Within LAK, HfNbN2 (space group P4/mmm) (remark: doubtful: it includes the strain energy of another functional's geometry) is found to have a mixing enthalpy with respect to Fm-3m HfN and Fm-3m NbN of -24.90 meV per atom.